Computed values

According to r2SCAN+SOC, rhombohedral Ta₂PtAg₃ intermetallic (R3̄m) has a mean density of states in a window of roughly ±0.2 eV centred on EF of 1.135 states/eV per atom. According to r2SCAN+SOC, monoclinic BaCu₂Sn₂ intermetallic (C2/m) has a mean density of states in a window of roughly ±0.2 eV centred on EF of 0.415 states/eV per atom. According to r2SCAN-L, Ni2AuGa (P4/mmm) (-1.2% biaxial strain in the (001) plane) has a mean density of states in a window of roughly ±0.2 eV centred on EF of 0.480 states/eV per atom, a mean Fermi velocity ⟨vF⟩ of 2.056 10⁵ m/s, a strain energy of 2.025 meV/atom and a mean biaxial stress (tension positive) of -2.219 GPa. According to r2SCAN meta-GGA, tetragonal BaY₂O₂ (barium yttrium oxide) (I4/mmm) has a mean density of states in a window of roughly ±0.2 eV centred on EF of 0.512 states/eV per atom, a ħω_p (directional average) of 1.898 eV, an intraband plasma energy for polarisation parallel to the basal plane of 2.120 eV, a ħω_p,c of 1.349 eV, a ρ × λ (directional average) of 39.39 10⁻¹⁶ Ω m² and a (ρλ)_ab of 32.01 10⁻¹⁶ Ω m². At the TM level, Mn3Mo (Immm) (-2.4% biaxial strain in the (001) plane, other dimensions held) shows a mean density of states in a window of roughly ±0.2 eV centred on EF of 1.124 states/eV per atom, a mean Fermi velocity ⟨vF⟩ of 2.773 10⁵ m/s, a spin polarization near the Fermi level of 44.66 % and a largest single-site spin moment (m_max) of 1.634 μ_B. At the r2SCAN+rVV10 level, rhombohedral ordered Ti₁.₅Zr₁.₅Au (R32) (at the lattice parameters of Ti₃Nb₃Au₂) shows a mean density of states in a window of roughly ±0.2 eV centred on EF of 0.801 states/eV per atom. According to HSE06 hybrid DFT, Ca4AuCu (I422) (+1% biaxial strain in the (001) plane) has a mean density of states in a window of roughly ±0.2 eV centred on EF of 0.594 states/eV per atom, a strain energy of 1.396 meV/atom and a mean biaxial stress (tension positive) of 0.521 GPa. According to WC, tetragonal Hf₃TaN₄ (hafnium tantalum nitride) (P4/mmm) has a mean density of states in a window of roughly ±0.2 eV centred on EF of 0.302 states/eV per atom. According to DFT-LDA, trigonal AuPd₂Sn intermetallic (P3m1) has a mean density of states in a window of roughly ±0.2 eV centred on EF of 0.486 states/eV per atom and a mean Fermi velocity ⟨vF⟩ of 5.231 10⁵ m/s. According to GGA-PBEsol, OsTlOCl4 (C2/m) (+3% biaxial strain in the (100) plane, other dimensions held) has a mean density of states in a window of roughly ±0.2 eV centred on EF of 0.577 states/eV per atom. According to r2SCAN meta-GGA, trigonal AgAuTe₂ (silver gold telluride) (P3m1) has a mean density of states in a window of roughly ±0.2 eV centred on EF of 0.705 states/eV per atom, a mean Fermi velocity ⟨vF⟩ of 5.461 10⁵ m/s, a ħω_p (directional average) of 4.456 eV, an intraband plasma energy for polarisation parallel to the basal plane of 4.641 eV, a ħω_p,c of 4.060 eV and a ρ × λ (directional average) of 14.53 10⁻¹⁶ Ω m². At the HSE06 hybrid DFT level, Ti2MoC (C2/m) shows a mean density of states in a window of roughly ±0.2 eV centred on EF of 0.415 states/eV per atom and a mean Fermi velocity ⟨vF⟩ of 4.010 10⁵ m/s.